Compound  Space group  System  Method  Result
Ti4AlC3  P6_3/mmc  substitutional Ni on the Al site (Ni_Al), 25% Ni substitution  HSE12  N(E) within ~0.4 eV of EF 0.207 states/eV per atom
Ir3Ni  P4/mmm  (110) surface, 5.7 Å film  r2SCAN+rVV10  E_vac − EF 5.44 eV